Computed values

| Crystal | Space group | Method | Result |
|---|---|---|---|
| monoclinic Nb31VGe15B | Cm | DFT (r2SCAN) | E_compound − E_competing phases 23 meV/atom; D(E_F) 0.36 per eV per atom |
| NiAl2Te4 | R-3m | r2SCAN+rVV10 | E_compound − E_competing phases 57 meV/atom |
| LaInBi | P4/nmm | r2SCAN+rVV10 | E_compound − E_competing phases 43 meV/atom; D(E_F) 0.36 per eV per atom |
| monoclinic Ta6Ru6AsTe23 | Cm | DFT (r2SCAN) | E_compound − E_competing phases 24 meV/atom; D(E_F) 0.16 per eV per atom |